We ran r2SCAN on MgCN2 (R-3m) (ε_[11-20] = -3%, uniaxial) and found that its lowest optical phonon at the zone centre (negative if imaginary) is 259.5 cm⁻¹, its mean lattice thermal conductivity at 300 K is 30.09 W/(m K), its lattice thermal conductivity across the c axis at 300 K is 28.82 W/(m K) and its mean lattice thermal conductivity at 300 K with a single isotope of each element is 31.25 W/(m K). We ran PET-OMat-S+D3(BJ) (machine-learned potential) on BaSr2ZnSi2O8 (P-3m1) (-0.75% biaxial strain parallel to (11-20)) and found that its energy relative to the unstrained cell is 1.006 meV/atom and its mean in-plane stress, positive in tension is -1.649 GPa. We ran AK13 on NaAg3ZrTe4 (P-43m) and found that its electron effective mass is 1.80 m_e. We ran rMS-RPBEl on TiGeO4 (Cmmm) (ε_[001] = +0.75%, uniaxial) and found that its energy relative to the unstrained cell is 0.499 meV/atom and its uniaxial stress, positive in tension is 2.741 GPa. We ran SCAN0 on ordered HgSn0.5Ge0.5P2 (I-4) and found that its calculated band gap is 1.43 eV. When Zr4PdPt (P4/mmm) is calculated with EAM (force field), the elastic constant C44 is 60.62 GPa, the Poisson's ratio (Hill average) is 0.402, the longitudinal speed of sound in a polycrystal is 4.290 km/s, the transverse speed of sound in a polycrystal is 1.738 km/s and the elastic Debye temperature is 212.4 K. When tetrarooseveltite (BiAsO4) is calculated with HSE06, the calculated smallest direct gap is 4.360 eV. When ScSn3C3N (Pm) is calculated with B1WC, the calculated band gap is 2.43 eV. When Ag4Zn2Si2Se3S5 (P1) is calculated with r2SCAN, the electron effective mass is 0.19 m_e. We ran HSE06 on In2Ga2N3As (Pmm2) (using the In2Al2N3As cell parameters) and found that its density of states within about 0.2 eV of the Fermi level is 0.082 states/eV per atom. We ran DSH on ordered Mg0.4Cd0.4Hg0.2Se0.2Te0.8 (Cm) (-2% biaxial strain parallel to (010)) and found that its calculated smallest direct gap is 1.959 eV. We ran MS-B86bl on TaMoAu2 (Cmmm) and found that its density of states within about 0.2 eV of the Fermi level is 0.859 states/eV per atom and its mean Fermi velocity is 4.193 10⁵ m/s. We ran HISS on Cs2FeF5 (P4/mmm) and found that its magnetic moment is 0.00 μB/atom. When Mg4Sb5As3 (P1) is calculated with WC, the electron effective mass is 0.45 m_e. When ordered ZnSe0.5Te0.5 (P3m1) is calculated with MACE-MPA-0 (machine-learned potential) (remark: without LO-TO splitting), the highest zone-center phonon is 209 cm-1. In experiments on GeSe2 (amorphous), the optical gap is 2.18 eV (298 K, Tauc gap). When cristobalite-like GeSe2 (I-42d) is calculated with HSE06, the calculated band gap is 2.26 eV.